Computed values

Sr₃GeO (space group Pnma), O-on-Ge antisite defect (O_Ge), growth conditions most conducive to defect formation | r2SCAN+rVV10 with HSE06 band edges (remark: further charges may be stable) | formation energy with the Fermi level at midgap 1.95 eV
fergusonite yttrium niobate, Zr on the Y site (Zr_Y) | HSE06 hybrid DFT (remark: further charges may be stable) | donor level (+/0) above Ev 4.31 eV | donor level (+/0) below Ec 0.93 eV
calcium dihydrogen arsenate (CaH₄As₂O₈) (space group P1̄), (010) face, a half layer of H termination above H and O | r2SCAN meta-GGA | surface energy per unit area 0.3 J m⁻²
palmierite-type strontium orthophosphate(0001), Sr termination above 3 O | r2SCAN meta-GGA | isotropic part of the surface stress tensor (positive for tension) 0.3 N/m
CsTeSe₃ (space group P2₁/c), Br on the Se site (Br_Se), Wyckoff position 4e at (0.35, 0.01, 0.71) | DD-RSH-CAM (remark: further charges may be stable) | transition level (+/-) above Ev 0.56 eV | transition level (+/-) below Ec 0.93 eV
Ca₄GeN₄ (space group P2₁/c), Ni on the Ge site (Ni_Ge) | HSE06 hybrid DFT | double acceptor level (-/2-) above Ev 2.20 eV | double acceptor level (-/2-) below Ec 0.25 eV
ordered NiGe₀.₂₅Si₀.₇₅ (space group P2₁/m), neutral Ni vacancy (V_Ni), 2e site (0.01, 0.25, 0.59), under Ni-rich conditions | r2SCAN meta-GGA | formation energy 1.8 eV
AgMg₂AlTe₄ (space group I4̄2m), F on the Te site (F_Te) | HSE06 hybrid DFT | transition level (+/-) above Ev 1.55 eV | transition level (+/-) below Ec 1.13 eV
SrP₃(110) (space group C2/m), Sr termination above P, from the bulk band edges | HSE06 hybrid DFT | ionization energy 3.8 eV
Mg2BrCl3 (space group R-3m), O on Br's site | r2SCAN+rVV10 with HSE06 band edges | full width at half maximum of the emission band at 300 K for electron capture at charge 0 0.63 eV
thallous nitrate-III(100) (space group Pnma), O termination above O and NO₂, from the bulk band edges | HSE06 hybrid DFT | ionization energy 7.6 eV
Cu3V4S8 (space group Cm), neutral S vacancy, site 2a at 0.09 0 0.79, S-rich | r2SCAN meta-GGA | formation energy 2.1 eV
Ba₃AgBiO₆(112̄0) (space group R3̄c), Ba₂O₂ termination above Ba, from the bulk band edges | r2SCAN meta-GGA | ionization energy 3.6 eV
diamond cubic silicon (space group Fd3̄m), substitutional Ni dopant (Ni_Si) | r2SCAN with HSE06 band edges (remark: further charges may be stable) | acceptor level (0/-) above Ev 0.82 eV | acceptor level (0/-) below Ec 0.33 eV [measured: Si (Fd-3m): defect level above the valence band 0.76 eV (for Ni, acceptor, upper of two levels), defect level below the conduction band 0.41 eV (for Ni, acceptor, substitutional)]
ordered W₀.₅Mo₀.₅S₂ (space group Amm2), S-on-W antisite defect (S_W) | r2SCAN+rVV10 with HSE06 band edges | no-phonon line energy for electron trapping by the defect in charge state 0 0.83 eV | reorganisation energy λ for electron capture by a centre of charge 0 0.04 eV | luminescence peak if a centre of charge 0 captures an electron radiatively 0.78 eV | full width at half maximum of the emission band at 300 K for electron capture at charge 0 0.11 eV
YWN3 (space group C2/c), N on W's site | r2SCAN with HSE06 band edges | full width at half maximum of the emission band at 300 K for electron capture at charge 0 0.52 eV
Ca₂Al₂Hf₂O₉ (space group Pbcn), Sc on the Hf site (Sc_Hf) | r2SCAN with HSE06 band edges | no-phonon line energy for electron trapping by the defect in charge state 0 5.31 eV | reorganisation energy λ for electron capture by a centre of charge 0 1.29 eV | mean phonon energy Eph for capture of an electron by the 0 charge state 64 meV | lower bound on the Huang–Rhys factor S for electron capture in charge state 0 20.2 | classical electron capture barrier for charge state 0 3.15 eV | luminescence peak if a centre of charge 0 captures an electron radiatively 4.02 eV
Sr3Al3Ge2SbO14 (space group P321), F on O's site, site 2d at 1/3 2/3 0.82 | r2SCAN with HSE06 band edges | transition level (+/-) above Ev 3.94 eV | transition level (+/-) below Ec 1.53 eV
HfVGe (space group I4/mmm) | r2SCAN meta-GGA | net spin moment 0.0 μ_B/atom
η-AuSn₄ (space group Ccce), dilute-limit Ru incorporation | r2SCAN meta-GGA (remark: it replaces Au) | dissolution enthalpy under solute-saturated conditions -0.30 eV | volume difference relative to the pure host -12.8 Å³ per solute atom
AgCrF₄(001) (space group P2₁/c), F termination above F and AgCr | r2SCAN+U | surface energy per unit area 0.8 J m⁻²
cuprite dicopper oxide, vacancy–H defect pair (V_O–Hᵢ) | r2SCAN meta-GGA | metastable acceptor level (0/-) above Ev 0.71 eV
ZnBe₂Se₃ (space group Cc), Se-on-Zn antisite defect (Se_Zn) | r2SCAN with HSE06 band edges | emission linewidth at 300 K for hole capture by the -1 charge state 0.56 eV
Gd4Zr3O12 (space group P-1), (111) surface, ending in O over O and O | r2SCAN meta-GGA | surface energy per unit area 1.0 J m⁻²